Computed values

gaseous Zr(SH)2⁻, doublet, anion of: bis(sulfanyl)zirconium | ωB97X-D3(BJ) | zero-point vibrational energy 0.432 eV | lowest harmonic frequency 65 1/cm | highest harmonic vibrational frequency 2417 1/cm
Zr-doped wurtzite AlN with Zr on 6.25% of cation sites and charge-compensating vacancies on 2.08% of cation sites, (0001) film, in-plane biaxial strain +1%, a single quasi-random Al44Zr3N48 configuration | PBEsol (remark: not checked against measurements) | longitudinal acoustic velocity along c (open circuit) 9.62 km/s
the reaction RuCp2* → Ru(cyclo[CCHCHCHCH])(Cp)* + H* on Ru(0001) precovered with 10.1 H per nm², 1.59 nm² cell | optB88-vdW//rev-vdW-DF2 (remark: the same calculation in rev-vdW-DF2 missed its lab check on clean surfaces' barriers; the search may have missed a lower arrangement of the layer) | energy barrier for the surface reaction from the adsorbed initial state 0.20 eV | TS energy shift, covered minus clean surface, gas-referenced 0.09 eV
romarchite (tin monoxide), defect pair of an Y-on-Sn substitution and H in an interstitial position, charge 0, C4v symmetry, local vibrational mode: the highest of 2, mainly a stretch of Y-H | r2SCAN | Δω_harm (H→D at the defect) -393.7 1/cm | harmonic frequency ratio r = ω(H)/ω(D) for deuterium substitution of the defect's hydrogen 1.405
ionization of [Ag(OH)(H2O)] in water to its conjugate base [Ag(OH)2]⁻ and H⁺ | ωB97M-V/SMD//B3LYP-D4 with 12 explicit outer waters plus a DLPNO-CCSD(T) correction found without them (remark: the same calculation in ωB97M-V/SMD missed its lab check; the method's mean absolute error on like measurements is 1.9 log units) | acidity constant pK_a at 25 °C 10.8
CaGa4 (I4/mmm, No. 139), DFT-r2SCAN optimised crystal structure | PBEsol + Boltzmann transport with a constant mean free path (remark: not checked against measurements) | transverse ordinary magnetoresistance Δρ/ρ0 (three-axis mean, B × mean free path = 100 T·nm) 4.7 % | transverse ordinary magnetoresistance Δρ/ρ0 (three-axis mean, B × mean free path = 1000 T·nm) 81 % | longitudinal orbital MR (three-axis average, field × mean free path = 100 T nm) 2.4 % | longitudinal orbital MR (three-axis average, field × mean free path = 1000 T nm) 29 %
Ti + Pb system (two neutral atoms in free space), lowest state found, impact parameter b = 0, vs. Ecm | scalar-relativistic r2SCAN (remark: not checked against measurements) | distance of closest approach r0 at E = 300 eV 0.894 Å | distance of closest approach r0 at E = 1000 eV 0.652 Å | distance of closest approach r0 at E = 3000 eV 0.4638 Å
low-density amorphous InGaZnO4 (4.75 g/cm³), H atom (of a hydroxyl; nearest O at 0.979 and 1.98 Å; its O has In at 2.12 Å (which has 5 O), In at 2.40 Å (5 O)) at interstitial H (charge +1; as a hydroxyl; nearest metals In at 2.6 Å, In at 2.6 Å, In at 3.0 Å, Ga at 3.0 Å and Zn at 3.3 Å) | HSE06 on r2SCAN geometries (remark: such values missed their lab check, which had only other elements; a learned potential made the glass) | nuclear quadrupole coupling constant C_Q of ²H 0.257 MHz | electric field gradient asymmetry parameter 0.05
antipolar o-phase of Hf0.5Zr0.5O2 with space group P 2_1/b 2_1/c 2_1/a (Pbca), in-plane cell vectors of the polar phase's (001) plane scaled by +1% biaxial strain, own orientation of lowest energy, one special quasi-random Hf16Zr16O64 cell | r2SCAN+rVV10 | effective coordination number of Hf 6.9 | mean Hf bond length 2.142 Å | effective coordination number of Zr 6.8 | mean Zr bond length 2.154 Å | effective coordination number of O 3.4 | mean O bond length 2.146 Å
the gas-phase reaction Ta(CH3O)5 → TaH(CH3O)4 + HCHO | ωB97M(2)//PBE0-D3(BJ) (remark: not checked against measurements) | ΔH_298K of reaction 213.8 kJ mol⁻¹
aq. HO2⁻ oxidation of Si(OH)3-SnH3 (Si-Sn bond, cluster model for SiGeSn), stepwise oxidation mechanism, 3 additional explicit waters, etchant concentration 1 mol/L | ωB97M-V/SMD//B3LYP-D4 (remark: this method missed its lab check) | ΔG‡ component at 25 °C from the electronic energy in vacuum 22.7 kJ mol⁻¹ | continuum solvation contribution to the Gibbs energy of activation at 25 °C 6.0 kJ mol⁻¹ | ZPE correction to the activation free energy at 25 °C 2.3 kJ mol⁻¹ | thermal enthalpy part of the Gibbs energy barrier at 25 °C -3.6 kJ mol⁻¹ | -TΔS term in the Gibbs free energy barrier at 25 °C 9.6 kJ mol⁻¹
amorphous mixed oxide of indium, gallium and zinc in the atomic proportions 5:1:3, In atom (bonded to 6 O; 3.84 Å from the defect) at an O vacancy holding one H (charge -1; as H on metal; the missing O was bonded to 1 Ga and 2 Zn; nearest metals In at 1.6 Å, In at 1.8 Å, Zn at 1.9 Å, Zn at 3.5 Å and In at 3.6 Å) | HSE06 on r2SCAN geometries (remark: such values missed their lab check, which had only other elements; a learned potential made the glass; it may ionize in a larger cell; metals trap two of the electrons, and in HSE06 such forms are almost never as stable as charge +1) | C_Q(¹¹⁵In) -215 MHz
amorphous MoO3 with 4.1 OH per nm² (a model of molybdenum's native oxide), reaction aniline → C6H7N(H)* (in which the surface's O-H bond parts, with what it took from the surface in brackets), 1.46 nm² cell | rev-vdW-DF2//r2SCAN+rVV10 (remark: not checked against measurements; one patch of a glass that a learned potential made) | reaction energy from the separated reactants to the adsorbed products -1.12 eV
reaction Ir(CH3CH(CH2)CH3)F5* → Ir(CH3C(CH2)CH3)F5* + H* on Al/Ir-terminated IrAl(110) | harmonic transition-state theory on r2SCAN+rVV10//rev-vdW-DF2 (remark: the same calculation in rev-vdW-DF2 missed its lab check on barriers) | log10 of the reverse rate constant in s⁻¹ at 300 °C, per site at unit coverages 5.3
MoO2Br2(a) + Si(CH3)3(a) → MoO2Br(a) + SiBr(CH3)3(a) on a Mo(110) surface | harmonic transition-state theory on r2SCAN+rVV10//rev-vdW-DF2 (remark: the same calculation in rev-vdW-DF2 missed its lab check on barriers; the saddle is only one stage's, and another may be higher; DFT didn't follow the whole path) | log10 of the forward rate constant in s⁻¹ at 200 °C, per site at unit coverages -13.8 | log10 of the forward rate constant in s⁻¹ at 300 °C, per site at unit coverages -8.9 | log10 of the forward rate constant in s⁻¹ at 400 °C, per site at unit coverages -5.4 | log10 of the reverse rate constant in s⁻¹ at 300 °C, per site at unit coverages 4.7
CsCl-type OsAl(110) roughened by 0.5 monolayer of its own atoms on random lattice sites, mean of 2 samples, 102 Å² surface cell | r2SCAN + Boltzmann transport (remark: this method missed its lab check on pure metals; the bare face reconstructs in this cell) | diffusivity of surface scattering, 1 - p (0 if perfectly specular) 0.756 | one surface's contribution to (ρ − ρ0)d in a thick film, averaged over all current directions 8.28 μΩ cm nm | surface-scattering contribution to the resistivity–thickness product per surface, thick-film limit, current along [001] 4.62 μΩ cm nm | surface-scattering contribution to the resistivity–thickness product per surface, thick-film limit, current along [1-10] 11.94 μΩ cm nm
gaseous IrH2F, name: fluorodihydridoiridium | B2GP-PLYP-D3(BJ)//ωB97X-D3(BJ) | electronic energy difference (triplet minus singlet) 0.34 eV
gas-phase dissociative electron attachment e⁻ + HfCp(OMe)3 → Hf(OMe)3⁻ + Cp | B2GP-PLYP-D3(BJ)//ωB97X-D3(BJ) (remark: not checked against measurements) | thermochemical threshold Eth(0 K) 3.92 eV
monoclinic Hf0.5Zr0.5O2, space group P21/c, doped with gallium (6.25% of cation sites) and containing 1.56% compensating oxygen vacancies, in-plane cell vectors of the polar phase's (001) plane scaled by -2% biaxial strain, own orientation of lowest energy, one special quasi-random Hf15Zr15Ga2O63 cell | HSE06 on r2SCAN+rVV10 geometries (remark: not checked against measurements) | shift of the highest occupied level from its position in the polar Pca2_1 film, using anion alignment -0.08 eV | conduction band minimum relative to that of the polar Pca21 film (aligned at the anions) 0.00 eV
the reaction SiI* → I* + Si* on Si-terminated tetragonal MoSi2(112) | harmonic transition-state theory on r2SCAN+rVV10//rev-vdW-DF2 (remark: the same calculation in rev-vdW-DF2 missed its lab check on barriers) | log10 of the reverse rate constant in s⁻¹ at 300 °C, per site at unit coverages 6.2
the (201)[010] symmetric tilt grain boundary in rutile SnO2 | r2SCAN (remark: may depend on the cell's size) | radius of the largest sphere that contains no nucleus 2.14 Å
otherwise H-passivated Si(001)-(2×1) surface, gain peak (mostly the scissor of BH2 bonded to Ge and Si) in the infrared difference spectrum (after less before, reacting groups only, field normal to the surface, 20 cm-1 line width) of the step BH3(g) → BH2* + H* (at the two atoms of one dimer (bare Si and bare Ge)), computational cell 2.4 nm² in area | r2SCAN+rVV10 (remark: the product may have lower forms) | harmonic frequency 1076 1/cm
gaseous Mo(EtCp)(CO)2(NO), name: dicarbonyl(ethylcyclopentadienyl)(nitrosyl)molybdenum | ωB97M-V without VV10//ωB97X-D3(BJ) | μ 3.93 D
aluminum nitride, defect pair of a Zn-on-Al substitution and a N monovacancy, global-minimum configuration found for each charge state | HSE06 (remark: not checked against measurements) | (2+/+) double donor level above the valence band 1.38 eV | d(ET − EV)/dp, +2/+1 level -29 meV/GPa | pressure dependence of the (+2/+1) level depth below EC, d(EC − ET)/dP 73 meV/GPa
amorphous mixed oxide of indium, gallium and zinc in the atomic proportions 4:1:1, Zn atom (bonded to 4 O; 3.50 Å from the defect) at interstitial H (charge -1; as a hydroxyl; nearest metals Ga at 2.5 Å, Zn at 2.7 Å, In at 2.7 Å, Zn at 3.1 Å and In at 3.2 Å) | LAK on r2SCAN geometries (remark: such values missed their lab check; a learned potential made the glass; it may ionize in a larger cell; metals trap two of the electrons, and in HSE06 such forms are almost never as stable as charge +1) | ⁶⁷Zn NQCC (C_Q) 34.5 MHz
NH2/NH-terminated amorphous Si3N4 (4.3 NH2/nm², 4.3 NH/nm²), reaction N-H* + MoO2Cl2 → N-MoO2Cl* + HCl at a full inhibitor layer of trichloro(propyl)silane (bound by Si(nPr)Cl3 + H* → SiC3H7Cl2* + HCl; 2.6 per nm²), less one molecule per cell,, at a gas pressure of 10 Pa, in a 1.16 nm² simulation cell | transition-state theory on rev-vdW-DF2//r2SCAN+rVV10 (remark: not checked against measurements; from a constrained structure, not a true saddle; its edge-sharing tetrahedra may be unusually reactive; one patch of a glass that a learned potential made; the slab has a lower form; with estimated vibrations) | common logarithm of the net per-site reaction rate in s⁻¹ at 250 °C, competition from other reactions ignored -6.2 | common logarithm of the net per-site reaction rate in s⁻¹ at 400 °C, competition from other reactions ignored -4.9 | common logarithm of the net per-site reaction rate in s⁻¹ at 550 °C, competition from other reactions ignored -4.0
CoCp2 adsorbed on fluorinated wurtzite ZnO(10-10), with 11.9 F per nm², molecular adsorbate, areal density 0.75 nm⁻² | RPBE-D3//r2SCAN+rVV10 (remark: not checked against measurements; a self-trapped state could be lower; the gap nearly closes, so it's sensitive to the cell and method; the surface is metastable, as it has a lower form) | adsorption energy, negative when adsorption is favourable -2.13 eV
4-atom Cu cluster on the bare ZrN(100) surface, lowest-energy 3D or upright configuration | r2SCAN+rVV10 (remark: the program warned about an electronic state) | shortest Cu-Cu distance in the cluster 2.21 Å | min. distance to a surface nitrogen atom 1.86 Å | overall charge state of the cluster from Bader charge analysis -1.06 e | μ_spin(cluster), Hirshfeld 0.0 Bohr magnetons | E_adh (vs. isolated cluster at its as-adsorbed geometry, positive if bound) 5.56 eV
gaseous Sn(OtBu)2, name: bis(tert-butoxo)tin | ωB97M-V without VV10//ωB97X-D3(BJ) (remark: not checked against measurements) | average static electronic dipole polarizability 22.3 Å3
thermal ALD of RuAl on Al-terminated RuAl(100) from Ru(acac)2(CO)2, then Al(CH3)3, doses: 10 Pa for 2 s then 100 Pa for 10 s, with 5 s purges, acac: acetylacetonate | a mean-field microkinetic model on optB88-vdW//rev-vdW-DF2 (worse than guessing on published processes) (remark: this model missed its lab check; the model has no sink for the precursor's carbon, so any that stays limits growth; saturation is unsure, as dense layers rebuild the surface; no growth of RuAl, with solid Al2O3 favoured; that may be false, as this functional puts deposition too far uphill) | net growth per cycle (GPC) of Al at 200 °C 0.00 atoms/nm² | net growth per cycle (GPC) of Ru at 200 °C 0.00 atoms/nm²
hafnium disilicide (Cmcm, No. 63), Si monovacancy | PBEsol (remark: the same calculation in r2SCAN missed its lab check on diffusion in compounds) | a-axis diffusion barrier 1.30 eV | activation energy for diffusion along a (formation + migration), stoichiometric crystal at 300 °C 2.13 eV | diffusion barrier along [100] with the lowest metastable state along the pathway as the energy zero 0.69 eV | migration barrier along b 1.75 eV | E_f + Em for diffusion along [010], stoichiometric crystal at 300 °C 2.57 eV | migration energy along the c axis 0.35 eV
GaAs(110) (clean surface), Cl atom (in ClMoO2; bonded to Mo) of the adsorbed product of the step MoO2Cl2 → MoO2Cl* + Cl*, at a coverage of 0.74/nm² | r2SCAN+rVV10 (remark: the product may have lower forms) | bond distance R(Cl–Mo) 2.23 Å | z − z(top heavy atom of the adsorbate-free surface) 3.3 Å